- ordered Sn₀.₂₅Ge₀.₇₅O₂ (No. 148): PBEsol maximum zone-centre phonon frequency ω_max of the modelled cell 721.1 cm⁻¹
- Ni3MgC (Pm-3m): SevenNet-0 (machine-learned potential) maximum zone-centre phonon frequency ω_max of the modelled cell 490.2 cm⁻¹